First-principles data

Ge2Si3 (R3m), neutral Li interstitial, 40-atom cell, Si-rich; PBE; defect formation energy: 0.30 eV